Relaxed structures from a DFT study of a vacancy of Cd next to interstitial H in CdTe (F-43m)

They can include metastable forms, forms that only their symmetry keeps from distorting, and reference structures, such as a clean host or a free molecule. Many lattices were held, and may come from another functional. Learned potentials proposed many of the starting structures, and made any amorphous part.

A supercell with the defect (107 Cd, 1 H and 108 Te atoms, charge -1), relaxed in r2SCAN:
216
Lattice="0 0 19.6721 0 19.6724 0 -19.6724 0 0" pbc="T T T"
Cd -13.141 6.533 0.004
Cd -0.006 13.129 0.005
Cd -6.543 19.667 0.005
Cd -16.498 3.177 0.086
H -0.829 18.84 0.828
Te -18.204 1.472 1.492
Te -11.486 1.639 1.634
Te -4.909 1.682 1.598
Te -14.783 4.889 1.624
Te -8.201 4.92 1.635
Te -1.636 4.89 1.636
Te -18.034 8.188 1.634
Te -11.486 8.186 1.632
Te -4.913 8.194 1.64
Te -14.752 11.471 1.635
Te -8.203 11.47 1.639
Te -1.635 11.47 1.635
Te -17.991 14.763 1.599
Te -11.48 14.76 1.64
Te -4.921 14.751 1.634
Te -14.785 18.037 1.636
Te -8.203 18.037 1.635
Te -1.793 17.879 1.792
Cd -16.448 0.126 3.171
Cd -19.548 3.228 3.172
Cd -9.847 0.01 3.273
Cd -3.342 0.127 3.341
Cd -13.129 3.285 3.272
Cd -6.55 3.282 3.264
Cd -16.388 6.545 3.272
Cd -3.257 6.536 3.256
Cd -9.839 6.558 3.274
Cd -19.663 9.827 3.274
Cd -13.114 9.833 3.275
Cd -6.553 9.833 3.273
Cd -16.391 13.122 3.265
Cd -9.841 13.121 3.273
Cd -3.269 13.11 3.269
Cd -19.547 16.331 3.341
Cd -13.139 16.417 3.255
Cd -6.564 16.404 3.268
Te -14.76 1.637 4.908
Te -8.193 1.643 4.912
Te -1.599 1.682 4.909
Te -18.035 4.914 4.909
Te -11.476 4.918 4.916
Te -4.914 4.919 4.914
Te -14.753 8.196 4.916
Te -8.195 8.197 4.917
Te -1.64 8.194 4.913
Te -18.03 11.478 4.913
Te -11.475 11.477 4.917
Te -4.915 11.479 4.915
Te -14.753 14.758 4.914
Te -8.194 14.758 4.915
Te -1.634 14.751 4.921
Te -11.48 18.033 4.912
Te -4.921 18.038 4.921
Te -17.991 18.074 4.909
Cd -13.125 0.005 6.545
Cd -16.393 3.28 6.542
Cd -19.67 6.549 6.546
Cd -0.006 19.667 6.543
Cd -6.567 0.006 6.566
Cd -9.838 3.278 6.554
Cd -3.265 3.283 6.551
Cd -13.119 6.554 6.557
Cd -6.554 6.553 6.553
Cd -16.395 9.834 6.554
Cd -9.837 9.836 6.555
Cd -3.275 9.833 6.552
Cd -19.667 13.105 6.567
Cd -13.12 13.119 6.553
Cd -6.556 13.117 6.555
Cd -16.391 16.408 6.55
Cd -9.841 16.4 6.551
Cd -3.269 16.404 6.563
Te -18.034 1.639 8.19
Te -11.479 1.639 8.195
Te -4.913 1.643 8.194
Te -14.756 4.916 8.199
Te -8.196 4.917 8.197
Te -1.635 4.921 8.202
Te -18.033 8.193 8.196
Te -11.475 8.196 8.197
Te -4.917 8.197 8.196
Te -14.754 11.475 8.196
Te -8.196 11.476 8.196
Te -1.639 11.469 8.203
Te -18.029 14.759 8.194
Te -11.475 14.756 8.195
Te -4.915 14.757 8.194
Te -14.752 18.038 8.201
Te -8.203 18.034 8.203
Te -1.635 18.037 8.203
Cd -16.401 0.004 9.84
Cd -9.845 0.005 9.845
Cd -3.274 0.01 9.846
Cd -19.669 3.272 9.841
Cd -13.123 3.274 9.842
Cd -6.555 3.278 9.839
Cd -16.399 6.55 9.842
Cd -9.839 6.554 9.838
Cd -3.276 6.559 9.84
Cd -19.669 9.827 9.845
Cd -13.118 9.833 9.838
Cd -6.557 9.836 9.836
Cd -16.395 13.118 9.837
Cd -9.837 13.117 9.836
Cd -3.275 13.12 9.84
Cd -19.663 16.398 9.846
Cd -13.114 16.398 9.838
Cd -6.553 16.399 9.839
Te -14.762 1.641 11.485
Te -8.195 1.639 11.481
Te -1.634 1.639 11.485
Te -18.031 4.91 11.485
Te -11.478 4.916 11.478
Te -4.916 4.918 11.477
Te -14.755 8.194 11.478
Te -8.197 8.196 11.476
Te -1.632 8.186 11.487
Te -18.033 11.476 11.479
Te -11.475 11.475 11.476
Te -4.917 11.476 11.475
Te -14.753 14.756 11.475
Te -8.196 14.756 11.475
Te -1.64 14.759 11.478
Te -18.033 18.038 11.484
Te -11.486 18.04 11.486
Te -4.913 18.032 11.479
Cd -6.545 0.004 13.125
Cd -16.419 3.255 13.149
Cd -9.843 3.273 13.123
Cd -3.273 3.285 13.129
Cd -13.125 6.547 13.125
Cd -0.004 6.532 13.14
Cd -6.558 6.554 13.119
Cd -16.399 9.83 13.122
Cd -9.839 9.833 13.118
Cd -3.276 9.833 13.114
Cd -19.669 13.126 13.123
Cd -13.119 13.115 13.117
Cd -6.555 13.119 13.119
Cd -16.387 16.4 13.126
Cd -9.84 16.398 13.113
Cd -3.256 16.416 13.136
Cd -13.141 19.669 13.139
Cd 0.002 0.002 13.153
Te -18.04 1.632 14.794
Te -11.485 1.641 14.762
Te -4.906 1.635 14.761
Te -14.76 4.912 14.761
Te -8.198 4.915 14.758
Te -1.623 4.889 14.784
Te -18.031 8.188 14.762
Te -11.478 8.194 14.756
Te -4.916 8.195 14.754
Te -14.756 11.473 14.756
Te -8.197 11.475 14.755
Te -1.635 11.471 14.751
Te -18.035 14.763 14.757
Te -11.476 14.756 14.753
Te -4.915 14.758 14.752
Te -14.783 18.048 14.782
Te -8.202 18.037 14.752
Te -1.636 18.036 14.782
Cd -9.842 0.004 16.401
Cd -3.169 0.125 16.448
Cd -13.151 3.254 16.418
Cd -6.541 3.279 16.393
Cd -16.418 6.524 16.417
Cd -9.843 6.549 16.399
Cd -3.272 6.544 16.387
Cd -19.669 9.832 16.4
Cd -13.123 9.83 16.399
Cd -6.555 9.834 16.394
Cd -16.392 13.13 16.392
Cd -9.839 13.118 16.394
Cd -3.265 13.122 16.389
Cd -13.129 16.4 16.387
Cd -6.551 16.408 16.389
Cd -19.547 16.5 16.444
Cd -0.087 3.175 16.497
Cd -16.498 19.585 16.495
Te -14.796 1.632 18.04
Te -8.189 1.638 18.034
Te -18.04 4.879 18.04
Te -11.485 4.91 18.031
Te -4.906 4.912 18.037
Te -14.762 8.188 18.031
Te -8.195 8.192 18.034
Te -1.634 8.188 18.033
Te -18.034 11.483 18.033
Te -11.479 11.477 18.034
Te -4.913 11.479 18.029
Te -14.759 14.764 18.035
Te -8.194 14.76 18.029
Te -1.599 14.763 17.989
Te -11.486 18.038 18.033
Te -4.909 18.073 17.99
Te -1.488 1.466 18.206
Te -18.204 18.179 18.2
Cd -3.169 3.224 19.547
Cd -3.342 16.33 19.545
Cd -16.448 16.501 19.546
Cd -13.156 0.002 19.669
Cd -9.842 3.271 19.668
Cd -6.545 6.548 19.668
Cd 0.002 6.519 19.67
Cd -16.401 9.832 19.668
Cd -9.845 9.827 19.667
Cd -3.274 9.827 19.662
Cd -13.125 13.127 19.668
Cd -6.568 13.106 19.666
Cd -9.847 16.399 19.662
